Calculated properties

trigonal CuInSe₂ [P3m1, #156]; r2SCAN+rVV10; occupation n_3d per Cu atom: 9.8; normalized first moment of the occupied Cu 3d projected density of states about E_F: -2.27 eV; occupation n_5s per In atom: 1.1; normalized first moment of the occupied In 5s projected density of states about E_F: -7.28 eV; occupation n_5p per In atom: 1.6; occupation n_4p per Se atom: 4.6
C11H11NO3S2 [P-1]; r2SCAN+rVV10; occupation n_2p per N atom: 1.8; mean energy of the filled nitrogen 2p states measured from the valence band edge: -8.25 eV; occupation n_3p per S atom: 3.8; mean energy of the filled sulfur 3p states measured from the valence band edge: -2.83 eV